First-principles data

The reaction O-H* + Ru(tmm)(CO)3 → O-Ru(CO)3(tmm·H)* (Ru(tmm)(CO)3 = tricarbonyl(trimethylenemethane)ruthenium) at a full inhibitor layer of butanethiol (bound by BuSH → C4H9S* + H*; 0.7 per nm²) on dehydrated surface of amorphous SiO2 bearing strained, exposed Si centers and 1.4 free OH groups per square nanometer (cell footprint 1.45 nm²) was studied in HSE06-D3(BJ)//r2SCAN+rVV10 (remark: not checked against measurements; one patch of a glass that a learned potential made; the slab has a lower form), where its reaction energy with the products still adsorbed, referenced to the separated reactants equals -0.88 eV.
Within rev-vdW-DF2//r2SCAN+rVV10, the reaction MoO2(acac)2 → MoO2(acac)* + acac* (MoO2(acac)2 = bis(acetylacetonato)dioxomolybdenum) on pristine Cu(111) (cell footprint 1.48 nm²) (remark: not checked against measurements) is found to have a ΔE, separated reactants → adsorbed products, annealed surface of -0.80 eV.
The reaction O-H* + Hf(NMe2)4 → O-Hf(NMe2)3* + HNMe2 (Hf(NMe2)4 = tetrakis(dimethylamido)hafnium) at a full inhibitor layer of pinacolborane (bound by HBpin + H* → BC6H12O2* + H2; 3.3 per nm²), less one molecule per cell, on amorphous HfO2 with 6.7 OH per nm² (1.19 nm² cell) was studied in optB88-vdW//r2SCAN+rVV10 (remark: not checked against measurements; a surface atom is drawn up, over an unknown barrier; an unconfirmed saddle; one patch of a glass that a learned potential made), where its ETS relative to the separated reactants equals 1.50 eV, its activation energy from the adsorbed state equals 2.80 eV and its inhibitor-induced shift in transition-state energy (inhibited minus uninhibited surface, each at its best site) equals 3.51 eV.
Within r2SCAN+rVV10, the reaction MoCl5 → MoCl4* + Cl* at a full inhibitor layer of benzoic acid (bound by PhCOOH → C7H5O2* + ½ H2; 5.6 per nm²) on pristine TiN(100) (cell footprint 1.78 nm²) (remark: not checked against measurements; a surface atom is drawn up, over an unknown barrier; from a constrained structure, not a true saddle; the adsorbed precursor is ionized, so this holds only at about one per cell) is found to have an activation energy from the adsorbed state of 5.83 eV.
The reaction [C6H5S]* + HfCl4 → Cl* + [C6H5S]HfCl3* at a full inhibitor layer of benzenethiol (bound by PhSH → C6H5S* + ½ H2; 2.0 per nm²), less one molecule per cell, on pristine W(110) (cell footprint 1.48 nm²) was studied in optB88-vdW//r2SCAN+rVV10 (remark: not checked against measurements; a higher saddle may lie on the way), where its ETS relative to the separated reactants equals -2.06 eV and its activation energy from the adsorbed state equals 0.77 eV.
Trihydrido(trimethylamine)aluminium adsorbed on a full inhibitor layer of (dimethylamino)trimethylsilane (bound by SiMe3(NMe2) → SiC5H14N* + ½ H2; 1.9 per nm²), less one molecule per cell, on pristine Ru(0001) (cell footprint 1.57 nm²) was studied in optB88-vdW//r2SCAN+rVV10 (remark: not checked against measurements), where its ΔE_ads for the molecularly adsorbed state (negative = stable) equals -3.42 eV.